Calculations on Mg3In2AlP3Se3 (Pmn21, #31) (carriers: holes) with HSE06 yield a hole mass in HSE06, in the lightest direction of 0.20 mₑ, an assured density-of-states mass of the holes in HSE06 of 1.28 mₑ, a complexity factor of the holes in HSE06 of 5.1, an assured complexity factor of the holes in HSE06 of 4.3 and a least vertical distance from the holes' band to the next, near its edge, in HSE06 of 0.14 eV.
With HSE06, we obtain for ordered MgBe3Te1.5Se2.5 (Pm, #6) (carriers: holes) a hole mass in HSE06, in the lightest direction of 0.33 mₑ, a hole mass in HSE06, in the heaviest direction of 1.29 mₑ, an assured density-of-states mass of the holes in HSE06 of 0.55 mₑ, a complexity factor of the holes in HSE06 of 1.0, an assured complexity factor of the holes in HSE06 of 1.0 and a least vertical distance from the holes' band to the next, near its edge, in HSE06 of 0.12 eV.
With HSE06, we obtain for ordered BeTe0.25Se0.75 (Pmn21, #31) (carriers: holes) a hole mass in HSE06, in the lightest direction of 0.34 mₑ, a hole mass in HSE06, in the heaviest direction of 1.08 mₑ, an assured density-of-states mass of the holes in HSE06 of 0.51 mₑ, a complexity factor of the holes in HSE06 of 1.0, an assured complexity factor of the holes in HSE06 of 1.0 and a least vertical distance from the holes' band to the next, near its edge, in HSE06 of 0.10 eV.
Calculations on Mg4As2Te (Fd-3m, #227) (carriers: holes) with HSE06 yield a hole mass in HSE06, in the lightest direction of 0.81 mₑ, a hole mass in HSE06, in the heaviest direction of 0.81 mₑ, an assured density-of-states mass of the holes in HSE06 of 1.09 mₑ, a complexity factor of the holes in HSE06 of 1.6, an assured complexity factor of the holes in HSE06 of 1.6 and a least vertical distance from the holes' band to the next, near its edge, in HSE06 of 0.00 eV.